Simulation summary

gaseous Ti(NCO)(NMe2)3⁻ (doublet, anion of: tris(dimethylamido)(isocyanato)titanium) was studied in ωB97X-D3(BJ), where its ρ<sub>spin</sub>(Hirshfeld) per NMe₂ ligand equals 0.03. Within LC-ωPBE-D3(BJ)/SMD//B3LYP-D4, the aqueous oxidation of the Si-Si bond of SiH3-SiH3 (a cluster model of silicon) by HO2⁻ (1 further explicit water, etchant at 1 mol/L, multistep oxidation) (remark: this method missed its lab check; in ωB97M-V/SMD it lies below a neighboring minimum, so is no barrier from that side; with so few waters the separated reactants lie too high, so the etchant seems too reactive) is found to have a relative Gibbs energy of TS1 (Si-O formation, 25 °C, separated reactants taken as zero) of 31.1 kJ mol⁻¹. Within r2SCAN, a Ti atom occupying a La lattice site (Ti<sub>La</sub>) in hexagonal La<sub>2</sub>O<sub>3</sub> (P-3m1) (spin-polarized, total moment 0 μB at charge state -1 and 1 μB at charge state -2) (remark: the spin is unsure; a lower electronic state was found; from an extrapolated curve; such values missed their lab check) is found to have an energy released on relaxing charge state -2 from the equilibrium geometry of charge state -1 to its own of 0.77 eV and a Huang–Rhys factor on the q = -2 potential energy surface, starting from the q = -1 structure of 25. Within PBEsol on rescaled r2SCAN geometries, a freestanding (111) thin film (t = 1.12 nm) of cubic AlRu (Pm-3m) (13 atomic planes, Al termination on each side, ordered O adsorption on the top surface at 6.5 atoms nm⁻²) (remark: not checked against measurements) is found to have an adsorption energy per O atom relative to ½ O<sub>2</sub> (negative = bound, no ZPE) of -2.73 eV. Within HSE06, Ga on Zn's site next to a vacancy of In in InGaZnO4 (P2/m) (with its cations ordered, on the In site with 6 O neighbours at a mean 2.19 Å, net spin 1 μB at charge +1 and 2 μB at charge 0, in a metastable form at charge +1) (remark: may be a broken-symmetry spin state; one charge is never the lowest (negative U); the same atoms are lower as another defect; the carrier's state changes on the way, so the curve is extrapolated; the carrier changes its orbital on the way; from an extrapolated curve; such barriers missed their lab check, and real ones can be far lower) is found to have a classical thermal barrier for electron capture from the 1D configuration-coordinate model, starting charge state +1 of 0.28 eV and a Marcus barrier height for electron trapping at the defect with charge +1 of 0.38 eV. Within r2SCAN-D4/SMD//B3LYP-D4, the cleavage of the Si–O bond by aqueous OH⁻ in the Si(OSiH<sub>3</sub>)F<sub>2</sub>-OSiH<sub>3</sub> cluster model of SiO<sub>2</sub> (associative alternative to the lowest reaction path identified, at 1 M etchant with 6 more explicit waters) (remark: this method missed its lab check) is found to have an overall free-energy barrier ΔG‡ (25 °C, largest climb from the reactants or any earlier minimum) of 59.6 kJ mol⁻¹. Within r2SCAN, the Ti-C pair (Ti<sub>Si</sub>–C<sub>i</sub>) in 4H-SiC (4H polytype, charge -2, on the Si site with 4 C at 1.88 to 1.89 Å and the C site with 4 Si at 1.88 to 1.90 Å, atom: C with 1 C at 1.46 Å, 2 Si at 1.73 to 1.85 Å and 1 Ti at 1.96 Å, part of the defect) is found to have a net Bader charge on C in the ground state of -1.72 e. Be-doped Pbcn HfO<sub>2</sub> (3.12 cat.% Be) with compensating O vacancies on 1.56% of O sites (Hf<sub>31</sub>BeO<sub>63</sub> SQS supercell, one configuration, matched to the polar phase's (001) plane at 0% biaxial strain, own lowest-energy orientation) was studied in HSE06 on r2SCAN+rVV10 geometries (remark: not checked against measurements), where its highest occupied electronic level measured from that of the polar Pca2_1 film, with energies lined up at the anions equals -0.22 eV and its anion-aligned conduction band edge, with the polar Pca21 film's conduction band edge as zero equals 0.12 eV.